DFT results

Task: estimate the DFT (PBE) result for a (010) slab of TiCrH [Amm2, #38] (4.8 Å thin film) (remark: doubtful).
Answer: film thickness t from the outermost nuclear positions 5.571 Å and minimum atomic pair distance r_min 1.712 Å

Task: estimate the DFT (PBE) result for a (001) slab of B27-TiB (4.6 Å thin film).
Answer: mean nearest-neighbor separation 1.970 Å, film thickness t from the outermost nuclear positions 3.337 Å and minimum atomic pair distance r_min 1.752 Å